Calculated properties

compound  space group  method  net magnetic moment [μB/atom]
AgCuF3  P21/c  r²SCAN+U+rVV10  0.0